Simulation summary

Within r²SCAN, Na2HfWO6 (R-3) is found to have an average atomic basin volume of sodium from Bader analysis of 8.2 Å³, an average atomic basin volume of hafnium from Bader analysis of 9.9 Å³, an average atomic basin volume of tungsten from Bader analysis of 8.5 Å³ and an average atomic basin volume of oxygen from Bader analysis of 14.1 Å³.

ScTiCu4ZnGa (P4/mmm) was studied in r²SCAN, where its average atomic basin volume of scandium from Bader analysis equals 10.3 Å³, its average atomic basin volume of titanium from Bader analysis equals 10.1 Å³, its average atomic basin volume of copper from Bader analysis equals 14.9 Å³, its average atomic basin volume of zinc from Bader analysis equals 13.4 Å³ and its average atomic basin volume of gallium from Bader analysis equals 16.4 Å³.

Pd2Cu9Au (P4/mmm) was studied in r²SCAN, where its average atomic basin volume of palladium from Bader analysis equals 15.6 Å³, its average atomic basin volume of copper from Bader analysis equals 11.3 Å³ and its average atomic basin volume of gold from Bader analysis equals 17.9 Å³.

Within r²SCAN, YAg2F6 (Immm) is found to have an average atomic basin volume of silver from Bader analysis of 16.5 Å³, an average atomic basin volume of yttrium from Bader analysis of 11.9 Å³ and an average atomic basin volume of fluorine from Bader analysis of 13.2 Å³.